We ran HISS on an O vacancy with added 2 H near the interface of amorphous Al2O3 on bixbyite In2O3(001) (5.2 Å into the amorphous Al2O3 from interface 1) (remark: one site in one model; one charge is only metastable; the same calculation in HSE06 missed its lab check) and found that its position of the +2/0 defect level above the bixbyite In2O3 valence band maximum is 4.30 eV.